Calculated properties

With HSE06 hybrid DFT, we obtain for LuBiGeWO8 (I-4) a net magnetic moment of 0.0 μB per atom. Calculations on Ra2TeF2 (P4/mmm) with r²SCANh yield a net magnetic moment of 0.0 μB per atom. With DFT (PBE), we obtain for Bi2Tl3Cs3 (Cmcm) a volume of 52 Å³ per atom. Calculations on NbCsBr3 (P63/mmc) with r²SCAN+rVV10 yield a net magnetic moment of 0.0 μB per atom.